Computed values

When potassium lanthanum hafnium selenide (K₃La₃HfSe₈) (R3̄m, no. 166) is calculated with r2SCAN+rVV10, the electron mass (in the ab plane) is 0.50 m_e and the electron mass (along c) is 2.4 m_e.

When (H₃O)₂SnCl₆·8H₂O (P2₁/c, no. 14) is calculated with r2SCAN+rVV10, the electron mass (at 5° from c) is 4.1 m_e, the electron mass (at 5° from the normal to the bc plane) is 5.1 m_e and the electron mass (along b) is 11 m_e.